DFT results

When Pt_Ni (8-fold site) in Ni4Ti3 [R-3] (substituted fraction x = 1/16) is calculated with PBEsol, the electronic DOS in a window of about ±0.4 eV centered on the Fermi energy is 0.898 states/eV per atom. We ran mBJ on Fe_Al (site 1 of 2) in monocalcium aluminate [P21/m] (substituted fraction x = 1/8) and found that its total spin moment per cell is 3 Bohr magnetons and its max. atomic spin moment m_s is 2.736 Bohr magnetons. We ran PET-MAD-S 1.6 (machine-learned potential) on AgAu4 [I4/m] and found that its elastic stiffness coefficient c44 is 29.65 GPa and its Hill-averaged Poisson ratio is 0.403. When Au4MnHf [P4/mmm] is calculated with SevenNet-0 (machine-learned potential), the lowest Γ-point phonon frequency excluding acoustic modes (imaginary reported as negative) is 48.32 1/cm. When CaAuGa [C2/m] is calculated with SCAN+rVV10 (remark: doubtful: it includes the strain energy of another functional's geometry), the formation enthalpy is -0.85 eV per atom. We ran r2SCAN on Cu_Mg⁰ (site 2 of 3) in CuPdMg3 [Cmcm] (30-atom supercell) and found that its maximum host-atom displacement is 0.199 Å. When N_O in HgRb2O2 [I4/mmm] (substituted fraction x = 1/18) is calculated with PBEsol, the total spin moment per cell is 1 Bohr magnetons and the max. atomic spin moment m_s is 0.635 Bohr magnetons. When Sr2FePbO6 [P21/c] is calculated with r2SCAN (remark: not the ground state), the lattice parameter a is 5.682 Å, the b-axis length is 5.777 Å and the lattice parameter c is 9.788 Å. When GaAl2PAs2 [P3m1] is calculated with HISS+SOC, the calculated widest band gap in the vicinity of the Fermi level is 2.078 eV and the calculated gap between the highest occupied and lowest unoccupied levels is 2.078 eV. When O_N (site 1 of 3) in V2Ta3N5 [P-6m2] (substituted fraction x = 1/20) is calculated with WC (remark: doubtful: it includes the strain energy of another functional's geometry), the energy of substitution is -0.65 eV. We ran TM on ordered Cd0.2Zn0.8Se0.2Te0.8 [R3m] and found that its directionally averaged hole effective mass (harmonic mean) is 0.272 m_e. When Sn_Sb in PbFrSb [C2/m] (substituted fraction x = 1/12) is calculated with r2SCAN+rVV10, the electronic DOS in a window of about ±0.4 eV centered on the Fermi energy is 0.214 states/eV per atom.